Vanadium (V, which isn't a vacancy) on Dy's site in Dy2O3 (Ia-3) (on the 24d site with 6 O neighbours at a mean 2.28 Å) was studied in r²SCAN, where its QTAIM charge of the V atom with the defect in the +2 charge state equals 2.32 e, its QTAIM charge of the V atom with the defect in the +1 charge state equals 2.16 e, its QTAIM charge of the V atom with the defect in the 0 charge state equals 1.92 e and its QTAIM charge of the V atom with the defect in the -1 charge state equals 1.51 e. A neutral Sb atom on Si's site in H-terminated Si(001)-(2×1) (calculated in a cell of 2.36 square nanometers) was studied in HSE06-D3(BJ)//r²SCAN+rVV10 (remark: its k-points omit Γ, so the gap may be too wide), where its calculated gap of the thin slab with its surface states (with Sb in the top atomic layer, without that site's H) equals 1.78 eV, its highest occupied level of the slab (with Sb in the top atomic layer, without that site's H, relative to vacuum) equals -5.26 eV and its lowest unoccupied level of the slab (with Sb in the top atomic layer, without that site's H, relative to vacuum) equals -3.48 eV. polar orthorhombic (Pca21) HfO2 with Sc on 6.25% of the cation sites and compensating vacancies on 1.56% of the O sites (clamped to the polar phase's (111) plane at -2% biaxial strain, in its own lowest orientation, one quasi-random Hf30Sc2O63 cell) was studied in r²SCAN+rVV10, where its V/N_cation equals 32.40 Å³ and its half the trace of the in-plane stress tensor (tensile positive) equals -8.4 GPa. Cu on Zn's site in wurtzite ZnO (P63mc) (charge +1, 2 unpaired electrons) was studied in r²SCAN, where its Cu displacement from the ideal lattice site equals 0.06 Å. A freestanding 3 nm (111) film of Co (Fm-3m, no. 225) (number of atomic layers N = 15) was studied in RPBE on rescaled PBEsol geometries (remark: this method missed its lab check on elements' work functions), where its Φ equals 4.81 eV. Within GGA-PBEsol, interfacial diffusion of Cl at the Rh(111)/α-quartz SiO2(0001) coincidence interface with O termination (13:4 coincidence cell, rotation angle 13.9°, SiO2 strained by -1.5% and -1.5%) (remark: the same calculation in r2SCAN missed its lab check; an idealized interface) is found to have an energy of substitutional Cl relative to the lowest-energy Cl configuration there of 0.28 eV. an excess Ni atom in non-crystalline As2Se3 (EF − E_VBM = Eg/2) was studied in DD-PBE0 on r²SCAN geometries (remark: the same calculation in r2SCAN missed its lab check; a learned potential made the glass; the guest binds to a flaw of the glass in some cells), where its most stable charge state equals 0.00 e. A Fe interstitial in hexagonal GaN (defect conc. 1E20/cm3, q = +2, 4 unpaired e⁻, directional avg., excl. free-carrier scattering) was studied in PBEsol (partly with r²SCAN force constants) + T-matrix and Boltzmann transport (remark: the same calculation in r2SCAN missed its lab check on dopants that give free carriers; the defect's scattering is probably a little low; leaves out scattering by the defect's spin or reorientation), where its κL (300 K, massless defect, IFC perturbation only) equals 92.4 W/mK. HCl adsorbed on the silicon-terminated (112) face of tetragonal WSi2 already covered with 14.5 oxygen atoms per square nanometer (1.24 nm² of surface per periodic cell) was studied in optB88-vdW//rev-vdW-DF2 (remark: the same calculation in rev-vdW-DF2 missed its lab check on clean surfaces; the surface itself rearranges; an adsorbed state may be short-lived; only a state on top of the layer, and a chemisorbed one may have been missed; the layer has a lower arrangement that the search missed; may include a further rebuilding of the surface), where its adsorption energy, with more negative values meaning stronger binding equals -0.31 eV. Within PBEsol ΔSCF on r²SCAN+rVV10 geometries, a Si atom (bonded to 2 Cl, and to O of the surface) of intact adsorbed SiCl2 on Si(100)-(2×1), with one OH and one H on each dimer, and every OH on the same side of the row (coverage 0.85 per nm²) (remark: its lab check passed, but had no case like this; the surface is metastable, as it has a lower form; at best metastable, as a reacted form is lower) is found to have a Si 2p3/2 binding energy (referenced to the vacuum level of the adsorbate-free surface, calibrated to one measured line) of 106.23 eV and a XPS chemical shift of Si 2p3/2 from the substrate component of 2.52 eV. Within r²SCAN molecular dynamics, one impact of a neutral 5 eV H atom on pristine tungsten (110) surface (incidence: normal, impact parameters: 0.87 Å (first-layer W) and 0.84 Å (W, 2.1 Å deep), slab temperature: 0 K, depth origin: topmost host atom, positive downward) (remark: one trajectory, not a mean; leaves out the loss to the electrons, which may be larger) is found to have a kinetic energy of the substrate at t = 9.5 fs of 0.05 eV, a kinetic energy of the substrate at t = 11.5 fs of 0.08 eV, a kinetic energy of the substrate at t = 16.7 fs of 0.12 eV, a kinetic energy of the substrate at t = 21.9 fs of 0.11 eV, a kinetic energy of the substrate at t = 29.7 fs of 0.10 eV and a kinetic energy of the substrate at t = 35.8 fs of 0.09 eV. Randomly distributed substitutional Ag on Al sites in NiAl (Pm-3m, no. 221) (c = 2.8/100 per lattice site, or 6% relative to Al sites only) was studied in r²SCAN on PBEsol geometries, where its Fermi-level DOS per atom equals 0.42 states/(eV atom). a substrate-free HfO2 film 8 cation layers thick, cut parallel to the (011) plane of the non-polar Pbcn crystal (indices for (a, b, c) = (4.9, 5.7, 5.2) Å, 2 H2O(ads) per 38 Å² on each side) was studied in one-shot HSE06 on r²SCAN+rVV10 orbitals and geometries (remark: the same calculation in r2SCAN+rVV10 missed its lab check), where its surface formation energy (mean of both faces, relative to the crystal and free H2O at 0 K) equals 0.39 J/m² and its energy of adsorption on the initially bare film, per H2O (negative when energetically favoured) equals -1.561 eV. Within rev-vdW-DF2, an ordered monolayer of the alkyne C8H6 (R-C≡CH → RCC* + ½ H2, R = phenyl) on pristine (111) facet of Pt (surface density 4.28 molecules per nm², 2 in each cell) (remark: not checked against measurements) is found to have a reaction energy per molecule relative to the uncoated surface and gas-phase molecules (negative = favorable) of -1.63 eV, a grafting energy per unit area from the vapour onto the ungrafted surface (negative = favourable) of -7.0 eV/nm² and a bare-surface work function Φ0 of 5.98 eV. Within r²SCAN+rVV10, perovskite-phase KTaO3 with Na occupying 6 of the K sites in 8 formula units (one SQS realization, zero-stress geometry, s.g. P42mc) (remark: not checked against measurements) is found to have a maximum displacement of oxygen atoms from their ideal sites of 0.36 Å. Within ωB97X-D3(BJ), the entrance-channel complex of the gas-phase MoO2(CH3O)Cl + CH3OH → MoO2(CH3O)2 + HCl protolysis (singlet state) is found to have a H–Cl distance (bond formed in the reaction) of 2.59 Å and a H–Cl Mayer BO (bond made in the reaction) of 0.00. interfacial diffusion of Ta at the Ru(0001)/TiN(111) coincidence interface with N-terminated TiN (16:13 coincidence cell, rotation angle 13.9°, TiN strained by 0.3% and 0.3%) was studied in GGA-PBEsol (remark: the same calculation in r2SCAN missed its lab check; an idealized interface), where its Em of the substitutional Ta–Ru vacancy pair along [2-1-10] equals 2.82 eV and its Em of the substitutional Ta–Ru vacancy pair along [01-10] equals 2.82 eV. Within PBE0-D3(BJ) on r²SCAN+rVV10 geometries, the reaction Si-Si + NH3 → Si-NH2 + H-Si of one molecule with one Si-Si bond in amorphous Si40O70 cell representing SiOₓ at x = 1.75 (one typical bond, r = 2.32 Å, attacked Si with CN_O = 3 and CN_Si = 1, leaving Si with CN_O = 2 and CN_Si = 2, leaving-atom angles to the bond 106°/106°/117°) (remark: the same calculation in r2SCAN+rVV10 missed its lab check on reaction energies; the glass is a bond-switching model; other bonds change too) is found to have an energy of reaction from the separated gas molecule and glass, negative when energetically favored of 0.21 eV. An O atom (bonded to 3 In and 1 Ga; 3.98 Å from the defect) at interstitial H (charge -1; as H on metal; nearest metals In at 1.9 Å, In at 2.2 Å, Ga at 2.8 Å, Zn at 2.9 Å and In at 2.9 Å) in amorphous In-Ga-Zn-O (In:Ga:Zn = 3:1:1) was studied in HSE06 on r²SCAN geometries (remark: such values missed their lab check; a learned potential made the glass; usually not the lowest form at this charge), where its ¹⁷O C_Q equals -1.45 MHz. Within harmonic transition-state theory on rev-vdW-DF2, the reaction Ni(tmeda)Cl2* → NiCl2* + tmeda* on Ni/Si-terminated NiSi(111) precovered with 2.6 Si per nm² (1.54 nm² cell, tmeda: tetramethylethylenediamine) (remark: this method missed its lab check on clean surfaces' barriers; the saddle has no imaginary mode on a rigid slab; the surface itself rearranges; DFT didn't follow the whole path; may be too fast, as any rise to the separated fragments isn't counted; further bonds break past the saddle) is found to have a log10 of the reactive sticking probability at 300 °C of 0.0. Within HSE06 on r²SCAN geometries, an O atom (neighbours Ga at 1.86 Å (which has 4 O), Ga at 2.00 Å (5 O), Ga at 2.05 Å (5 O), In at 2.42 Å (6 O); 2.88 Å from the defect) at interstitial H (charge -1; as H on metal; nearest metals Ga at 1.9 Å, In at 1.9 Å, Ga at 3.0 Å, Ga at 3.2 Å and Ga at 3.5 Å) in a-In-Ga-O (cation ratio In:Ga = 1:5) (remark: such values missed their lab check; a learned potential made the glass; usually not the lowest form at this charge) is found to have a ¹⁷O C_Q of 2.83 MHz and an electric field gradient asymmetry parameter of 0.61. a single Mo adatom on monolayer h-BN under 1.5% of biaxial tension was studied in r²SCAN+rVV10 (remark: this method missed its lab check on barriers; a barrier under about 0.01 eV isn't resolved), where its adatom migration barrier for hopping in the most favourable direction equals 0.003 eV. Within harmonic transition-state theory on RPBE//rev-vdW-DF2, the elementary step CH3CH2OH* ⟶ CH3CH2O* + H* on a Ru(0001) surface precovered with 2,3-dimethylbutadiene at 1.3 nm⁻² (1.59 nm² cell, dmbd: 2,3-dimethylbutadiene) is found to have a log₁₀(k_−1/s⁻¹), reverse step, per site with θ = 1 for each reacting adsorbate, T = 300 °C of 2.7. Sc_Ag at the (111) CTB in Ag (Fm-3m, no. 225) was studied in RPBE on rescaled r²SCAN geometries (VASP) (remark: not checked against measurements), where its segregation energy at the site closest to the fault plane (negative = bound) equals 0.002 eV and its minimum segregation energy among sites near the fault, negative if attractive equals -0.001 eV. Within HSE06 on r²SCAN geometries, an H atom (of a hydroxyl; nearest O at 0.969 and 2.46 Å; its O has Ga at 1.87 Å (which has 4 O), Ga at 1.96 Å (3 O)) at an O vacancy holding two H (charge +2; as one H on metal and a hydroxyl; the missing O was bonded to 2 Ga and 1 Zn; nearest metals Ga at 1.8 Å, Ga at 1.9 Å, Zn at 3.2 Å, Ga at 3.4 Å and Ga at 3.5 Å) in a-Ga-Zn-O (cation ratio Ga:Zn = 2:1) (remark: such values missed their lab check, which had only other elements; a learned potential made the glass) is found to have a ²H quadrupole coupling constant C_Q of 0.289 MHz and an electric field gradient asymmetry parameter of 0.07. Within optB88-vdW//rev-vdW-DF2, the reaction Si3H8* → SiH3SiH2* + SiH3* on Si-terminated PtSi(011) (axes b < a < c) precovered with 3.8 CH3 per nm² (1.58 nm² of surface per periodic cell) (remark: not checked against measurements) is found to have a reaction energy E_rxn, non-interacting separate adsorbates of -1.41 eV. Within HSE06 ΔSCF, an O atom (bonded to 2 Si at 1.62 Å with an angle of 125°; 2.6 Å from the defect's centre; 1.3 Å into the amorphous SiO2 from the interface) at interstitial H (charge -1; 3.8 Å into the amorphous SiO2 from the interface) in a stack of Al2O3 on SiO2 (both amorphous) (remark: atoms' shifts narrowly missed their lab check; one small model of the interface; atoms move off their sites; includes this model's interface dipole) is found to have an O 1s core-electron binding energy shift (ΔCEBE), zeroed at the interior average of the amorphous Al2O3 film without the defect of -0.45 eV. Within DD-PBE0 on HSE06 geometries, a N-for-O substitution neighboring an Y-for-Hf substitution in zircon-type HfSiO4 (charge 0, spin 1, about Cs symmetry, nucleus: O with 1 Si at 1.60 Å and 2 Hf at 2.12 to 2.27 Å, 2.7 Å from the atom with the most spin, mean of 2 alike) is found to have an isotropic ¹⁷O HFCC of -1.97 MHz, an A_dip(¹⁷O) (A∥ = A_iso + 2A_dip) of -2.90 MHz and a N↑ − N↓ in the atom's Voronoi cell of 0.030 electrons. the reactant complex of the gas-phase protolysis NiCl2 + PH3 → Ni(PH2)Cl + HCl (triplet) was studied in PW6B95-D3(BJ)//ωB97X-D3(BJ) (remark: not checked against measurements), where its 298 K enthalpy referenced to the isolated reactants equals -79.9 kJ mol⁻¹. Within r²SCAN, an O atom (bonded to 2 Ga and 2 Zn at 1.88 to 2.30 Å) in a-Ga-Zn-O (cation ratio Ga:Zn = 1:1) (quenched, defect-free, sample ID 4) (remark: such values missed their lab check; a learned potential made the glass) is found to have a ¹⁷O C_Q of -2.81 MHz and an electric field gradient asymmetry parameter of 0.41. A Sb-for-Sn substitution neighboring a Sn-site vacancy in cassiterite (SnO2) (charge -2, spin 1/2, about C1 symmetry, nucleus: O with 3 Sn at 2.07 to 2.09 Å, 2.62 Å from the atom with the most spin) was studied in r²SCAN on HSE06 geometries (remark: not fully relaxed; in a test radical the isotropic part was over 25% off the all-electron value), where its isotropic ¹⁷O HFCC equals -16.6 MHz and its A_dip(¹⁷O) (A∥ = A_iso + 2A_dip) equals -15.7 MHz. the homogeneous gas-phase ligand-transfer reaction VOCl3 + SiH3N(CH3)2 → VO(N(CH3)2)Cl2 + SiH3Cl was studied in ωB97X-D3(BJ), where its newly formed V–N bond distance in product 1 equals 1.77 Å, its Mayer bond index for the V-N bond formed in the first product equals 1.24, its q_Hirshfeld(V) in product 1 equals 0.45 e, its distance between the newly bonded Si and Cl atoms in the second product equals 2.05 Å, its Si–Cl Mayer bond order in the second product (new bond) equals 1.13 and its Hirshfeld charge on Si in the second product equals 0.34 e.